Q: What does hybrid DFT (HSE06) give for the (100) WFe2Ni surface (space group I-4m2, No. 119) (5.4 Å thick film)?
A: The WF is 4.33 eV.

Task: estimate the WC result for the (10-11) Ti4Mo3 surface (space group R-3m, No. 166) (11.3 Å thick film).
Answer: WF 2.66 eV